| crystal | space group | case | functional | remark | result |
|---|---|---|---|---|---|
| anatase TiO2 with 1 Sc for Ti and 1 Cl for O in 8 formula units | - | lowest arrangement found, stress-free, space group P1, the ideal anatase cell's axes a ≤ b, single domain at 0 K and fixed strain | PBEsol | the same calculation in r2SCAN+rVV10 missed its lab check; functionals give different space groups; the cell is polar, so this may be a frozen ferroelectric's response | mean static dielectric constant ε0 60.0; static dielectric constant ε0 in the a direction 56.5; εb(0) 96.2; εc(0) 27.5 |
| NiAl(110) slab, initially bare, with Cl surface coverage of 17.3 atoms per square nanometre | - | simulation cell with a 0.92 nm² cross-section parallel to the surface | r2SCAN+rVV10 | a rebuilt layer, which a real surface needn't reach | mean Bader charge before modification of surface Ni bonded to 1 Cl of the added atoms -1.81 e; final-state mean Bader charge of surface nickel bonded to 1 added Cl -1.34 e; avg. Ni-Al back bond length, surface before modification, intact bonds, surface Ni with 1 added Cl 2.440 Å; mean bond distance from surface Ni carrying 1 added Cl to its back-bonded Al neighbours, intact bonds, after modification 2.419 Å |
| HF on 4H-polytype SiC(0001) whose top Si atoms each carry one OH | - | molecularly adsorbed at 1.02 per nm² | rev-vdW-DF2//r2SCAN+rVV10 | not checked against measurements; an idealized termination | binding energy to the surface (negative if bound) -0.48 eV |
| gas-phase electron-impact dissociative ionization TaO2Br + e⁻ → Br⁺ + TaO2 + 2e⁻ | - | - | ωB97M-V//ωB97X-D3(BJ) | not checked against measurements | 0 K thermochemical threshold energy 15.64 eV |
| reaction Mo((CH3)3CN)2(N(CH3)2)2(g) + Zn(C2H5)2(g) → Mo(s) + Zn(g) + 2 CH3C(CH2)CH3(g) + 2 C2H4(g) + 4 HCN(g) + 6 H2(g) | - | - | r2SCAN+rVV10//rev-vdW-DF2 | this method missed its lab check, putting depositions too far uphill | electronic contribution to the reaction energy 12.43 eV; Gibbs free energy of reaction at 200 °C and 1 bar partial pressure of each gas 2.05 eV; Gibbs free energy of reaction at 300 °C and 1 bar partial pressure of each gas 0.24 eV; Gibbs free energy of reaction at 400 °C and 1 bar partial pressure of each gas -1.56 eV |
| clean Si(001)-(2×1) | - | reaction NH3(g) → NH2* + H* (dissociative adsorption) at neighbouring atoms of two dimers in one row (bare Si and bare Si), cell cross-section 2.36 nm² parallel to the surface | transition-state theory on RPBE//r2SCAN+rVV10 | r2SCAN+rVV10 missed its lab check on barriers; the path was followed in a higher electronic state | log10 of the number of barrier crossings per second per free site from the gas at 1 Torr, 600 °C 2.3; log10 of the number of barrier crossings per second per free site from the gas at 1 Torr, 800 °C 2.3; log10 of the number of barrier crossings per second per free site from the gas at 1 Torr, 1000 °C 2.3; base-10 logarithm of the rate constant (s⁻¹) at 400 °C, with the adsorbed state as the initial state 5.8; base-10 logarithm of the rate constant (s⁻¹) at 600 °C, with the adsorbed state as the initial state 7.4; base-10 logarithm of the rate constant (s⁻¹) at 800 °C, with the adsorbed state as the initial state 8.4 |
| SiH2 adsorbate on a bare germanium (100) substrate, p(2×2) buckled-dimer surface | - | molecularly adsorbed at 0.78 per nm² | r2SCAN+rVV10 | - | surface preparation energy (distortion to the adsorption geometry) 0.67 eV; deformation energy of the adsorbate 0.29 eV; interaction energy between the deformed adsorbate and the deformed surface -4.17 eV; dispersion component of the adsorption energy from the nonlocal correlation functional -0.15 eV; change in zero-point energy upon adsorption 0.14 eV; highest-frequency harmonic mode of the adsorbate 2212 cm^-1 |
| interface model 3 of SiO2 on Si(001) | - | Si dangling bond (backed by three Si, a centre of the Pb family) near the interface, 0.9 Å on the silicon side of interface no. 1 | HSE06 | one site in one model; this method failed its lab check | defect effective U parameter centered on charge state 0 0.86 eV |
| Al2O3/As-terminated GaAs(001) | - | mean line of the regular Al atoms inside the amorphous Al2O3 in a stack | HSE06 ΔSCF | one small model of the interface | Al 2p line position on the binding-energy scale (GaAs VBM at zero, calibrated to one measured line) 75.70 eV |
| alpha-Si3N4 | - | point defect Mn_i | r2SCAN | - | r_min(Mn–N), charge state q = +1 2.39 Å; r_min(Mn–N), charge state q = 0 2.28 Å; r_min(Mn–Si), charge state q = -4 2.19 Å |
| gas-phase dissociative electron attachment e⁻ + (CH2SiCl2)2 → C2H3Cl4Si2⁻ (SMILES Cl[Si]1(Cl)[CH][Si](Cl)(Cl)C1) + H | - | parent molecule: 1,1,3,3-tetrachloro-1,3-disilacyclobutane | r2SCAN-D4//ωB97X-D3(BJ) | not checked against measurements | 0 K thermochemical threshold energy 0.94 eV |
| wurtzite GaN | P63mc | P_N-F_N associate, charge 0, atom: P with 4 Ga at 2.22 to 2.28 Å, part of the defect | r2SCAN ΔSCF | such values missed their lab check, which had only other elements | P 2p core-level shift with respect to P_Ga in the +2 charge state -6.08 eV; initial-state term of ΔEB(P 2p) (reference: P on the Ga site, defect charge +2) -5.54 eV; final-state contribution to the P 2p core-level shift relative to P on the Ga site in charge state +2 -0.54 eV |
| gaseous Ti(OiPr)2 | - | name: diisopropoxotitanium | B2GP-PLYP-D3(BJ)//ωB97X-D3(BJ) | not checked against measurements; spin-contaminated | vertical EA 0.33 eV; electron affinity E(optimized neutral) − E(optimized anion) 0.43 eV; negative-ion vertical detachment energy 0.45 eV |
| an extra Bi atom in hydrogenated amorphous silicon carbonitride (SiCN:H) with 39% H | - | charge 0, mean over cells' lowest sites | DD-PBE0 on r2SCAN geometries | not checked against measurements; the glass is a bond-switching model; the glass settled further in some cells | solution energy relative to a free Bi atom -0.50 eV |
| TeF6(OH)⁻ (aq) | - | pentagonal bipyramidal, S = 0 | ωB97M-V/SMD//B3LYP-D4 with no outer waters | - | highest occupied molecular orbital (HOMO) energy -12.232 eV; E_LUMO (possibly a diffuse state) -1.673 eV; implicit solvation energy -223.9 kJ mol⁻¹; total dipole moment (COM origin) 3.49 D |
| 180° (010) wall between ferroelectric domains of Pca21 orthorhombic Hf0.929La0.036Ta0.036O2 | - | tetragonal distortion pattern reversed across the wall, polar layers aligned, Pbca-like at the wall, single random configuration of 168 sites | HSE06 on r2SCAN+rVV10 geometries | not checked against measurements; its three steps pass no Ta | mean barrier for the wall to move one step, held flat (with oxygen crossing the cation plane) 320 mJ/m² |